DFT results

Ag2SiTe3 (space group Cc, monoclinic) by r²SCAN+rVV10 => mean Bader basin volume (Ag) 24.7 Å³, mean Bader basin volume (Si) 17.2 Å³, mean Bader basin volume (Te) 37.2 Å³
Mn4AlGeC2 (space group P-6m2, hexagonal) by r2SCAN => mean Bader basin volume (Mn) 10.2 Å³, mean Bader basin volume (Al) 13.6 Å³, mean Bader basin volume (Ge) 16.4 Å³, mean Bader basin volume (C) 9.3 Å³
Sc2Pd8Te (space group P4/mmm, tetragonal) by r2SCAN => mean Bader basin volume (Sc) 9.9 Å³, mean Bader basin volume (Pd) 17.9 Å³, mean Bader basin volume (Te) 20.9 Å³
CaLa3Bi2 (space group P-4m2, tetragonal) by r²SCAN+rVV10 => mean Bader basin volume (Ca) 16.5 Å³, mean Bader basin volume (La) 31.5 Å³, mean Bader basin volume (Bi) 46.7 Å³